Simulation summary

According to vdW-DF2, K₂HgSiSe₄ (space group I4̄2m, tetragonal) (uniaxially strained by -2.4% along [001]) has a calculated smallest direct gap of 1.602 eV.
At the DFT-r2SCAN level, the beryllium cadmium oxide BeCdO₂ (space group P4̄m2, tetragonal) shows a calculated smallest direct gap of 1.414 eV.
At the WC level, ordered MgS₀.₅Se₀.₅ (space group P3m1, trigonal) shows a calculated smallest direct gap of 2.720 eV.
At the evGW0@r2SCAN level, KSiO2H (space group Cmcm) shows a calculated smallest direct gap of 8.401 eV.
At the EV93 level, dilithium selenide (space group Fdd2, orthorhombic) shows a calculated smallest direct gap of 3.555 eV.
At the vdW-DF-cx level, AlB₄N₃P₂ (space group R3m, rhombohedral) (under biaxial strain of -1% in the (0001) plane) shows a calculated smallest direct gap of 1.387 eV.
According to DFT-HSE06, Cd3Zn2STe4 (space group Cm) has a calculated smallest direct gap of 1.584 eV.
At the DFT-HSE06 level, the calcium tin telluride Ca₂SnTe₃ (space group Immm, orthorhombic) shows a calculated smallest direct gap of 1.606 eV.